The Ag(Li) (q = 0) defect (next to 8 Li) in Li3Ag (Fm-3m) (supercell size: 32 atoms, chemical potential limit: Li-rich) was studied in GGA-PBEsol, where its E_form equals 0.29 eV.